First-principles data

compound & space group & case & theory & mean initial-state S 2p3/2 core-level binding energy [eV] & range of initial-state S 2p3/2 binding energies across sites [eV] \\
\hline
lithium zinc thiophosphate & I-4 & element: S & r2SCAN, initial state alone & 160.13 & 0.00 \\